We ran DFT-r2SCAN on F at the Σ3 (112)[1-10] symmetric tilt grain boundary of bcc Ta (A = 0.80 nm² per solute) (remark: this method missed its lab check) and found that its E_seg at the most stable segregation site, relative to an interstitial site in bulk Ta (negative if bound) is -0.27 eV.